Computed values

* germanium, Bi_Ge-P_Ge pair, at the measured lattice, charge +1, spin 1/2, about Cs symmetry, nucleus: Ge with 4 Ge at 2.44 to 2.45 Å, 8.35 Å from the atom with the most spin, mean of 2 alike: HSE06 (remark: this charge is never the stable one; the isotropic part lacks core polarization) ⁷³Ge A-tensor principal component with the smallest absolute value -15.1 MHz, ⁷³Ge hyperfine principal value A2 (ordered by magnitude) -15.4 MHz, ⁷³Ge A-tensor eigenvalue of largest magnitude -17.5 MHz